First-principles data

aqueous [Ta(C3H6NO3)(OH)4], octahedral, singlet, ligand bound by 1 alcohol O and 1 carboxyl O, protonated at amine N; ligand, in any protonation state: L-serinate by B3LYP-D4/C-PCM with no outer waters -> bond length from Ta to the ligand's alcohol O 1.947 Å, Ta–O(carboxyl) bond length 2.184 angstrom, d_min(Ta–OH) 1.946 angstrom, maximum Ta–OH bond distance 2.048 angstrom